At the hybrid DFT (HSE06) level, Ti incorporated on the Hf sublattice (Ti(Hf)) in polar orthorhombic hafnium(IV) oxide (space group Pca2₁) (charge -1, spin 1/2, about C1 symmetry, nucleus: Hf with 7 O at 2.05 to 2.27 Å, 3.54 Å from the atom with the most spin) (remark: hardly checked against measurements for such a metal; the electron may be partly the host's own; the isotropic part lacks core polarization) shows an isotropic ¹⁷⁷Hf hyperfine coupling a of 4.74 MHz and an axial ¹⁷⁷Hf hyperfine coupling b (A∥ = a + 2b) of 0.20 MHz.